* tetragonal SrTiO3 (I4/mcm, No. 140), osmium substituting for titanium, charge +2, spin 1, about C1 symmetry, nucleus: O with 1 Os at 1.87 Å, 1 Ti at 2.15 Å and 2 Sr at 2.72 to 2.73 Å, 1.87 Å from the atom with the most spin, mean of 2 alike: PBEsol on HSE06 geometries (remark: some of the distortion may be the host's own) isotropic ¹⁷O hyperfine constant A_iso -0.78 MHz, anisotropic ¹⁷O hyperfine coupling constant b (A∥ = a + 2b) -8.63 MHz, nuclear quadrupole coupling constant of ¹⁷O 2.52 MHz, net spin within the atom's Voronoi cell 0.107 electrons
* amorphous GeSe2, reaction Se-Se + H2S → Se-SH + H-Se of one molecule with one Se-Se bond, at one 2.34 Å bond picked for a low transition state and for a low product, with the attacked Se bonded to 1 Se and 1 Ge, and the leaving Se to 1 Se and 1 Ge at an angle of 101° to the bond: transition-state theory on r²SCAN+rVV10 (remark: not checked against measurements; a learned potential made the glass; other bonds change too; a higher saddle may lie on the way; no tunnelling or back reaction) log10(A/s⁻¹) at 25 °C (ZPE term included in A) 12.4, common logarithm of the rate constant in s⁻¹ at T = 400 °C, given a molecule neighboring the bond 2.9, log10(A/s⁻¹) at 400 °C (ZPE term included in A) 11.9, common logarithm of the rate constant in s⁻¹ at T = 900 °C, given a molecule neighboring the bond 6.5, log10(A/s⁻¹) at 900 °C (ZPE term included in A) 11.7
* cyclo[C(CH2CH3)CH2CH2CH2CH] adsorbed on Ir(100): r²SCAN+rVV10//rev-vdW-DF2 (remark: the same calculation in rev-vdW-DF2 missed its lab check on binding energies) harmonic Gibbs free energy of adsorption at 10 Pa and 200 °C -0.84 eV, harmonic Gibbs free energy of adsorption at 10 Pa and 300 °C -0.55 eV, harmonic Gibbs free energy of adsorption at 10 Pa and 400 °C -0.26 eV
* Si(111) with a full layer of F, one on each top Si atom, etch step (*Si)3Si• + PF5(g) → (*Si)3SiF + PF4(g) (the dangling bond taking F from PF5), periodic surface cell, 1.15 nm² in area: rev-vdW-DF2//r²SCAN+rVV10 (remark: not checked against measurements) energy to desorb the gaseous product 0.15 eV
* MgCp2 adsorbed on fluorinated rutile SnO2(110), with 4.7 terminal F and 4.7 bridging F per nm², molecular adsorption, coverage 0.78 nm⁻²: r²SCAN+rVV10 (remark: partly dissociated, with a bond stretched by over 18%; the gap nearly closes, so it's sensitive to the cell and method; at best metastable, as a reacted form is lower in r2SCAN+rVV10) ΔE_c,nl on adsorption (nonlocal dispersion term) -0.45 eV
* Os2Al3 (I4/mmm, No. 139), free-standing wire, 0.75 nm across and running along [100],, wire stoichiometry Al6Os4, 10 atoms in the 1D unit cell: PBEsol on rescaled r²SCAN geometries (remark: functionals differ widely on its moments) density of states at the Fermi level 1.03 states/(eV atom)
* the reaction Ni(iPr-dad)2* → Ni(CH3CH(CH3)NCHCHNC(CH3)CH3)(iPr-dad)* + H* on Ni/Si-terminated NiSi(010) (axes b < a < c), iPr-dad: 1,4-diisopropyl-1,4-diazabutadiene: r²SCAN+rVV10//rev-vdW-DF2 (remark: this method puts whole depositions too far uphill) reaction energy at infinite separation of the adsorbed species -1.06 eV
* interstitial O in amorphous In-Ga oxide (In:Ga = 2:1): DD-PBE0 (remark: a learned potential made the glass; not checked against measurements; it may sooner change its charge at some sites; a lower hop is often missed) standard deviation over sites of the lowest single-hop barrier (charge -2, the spare oxide ion moves on) 0.30 eV